Simulation summary

Task: estimate the DFT-PBEsol result for PbZrO3 [Amm2, No. 38] (under biaxial strain of +0.8% in the (010) plane).
Answer: hole conductivity effective mass (directional harmonic mean) 0.595 m_0, strain energy E_s 1.046 meV atom⁻¹ and avg. in-plane stress (+ = tension) 1.693 GPa

Task: estimate the DFT-PBE result for ordered AlP0.75As0.25 [Cm, No. 8] (under biaxial strain of +2.4% in the (001) plane).
Answer: volume per atom 22.1 Å3/atom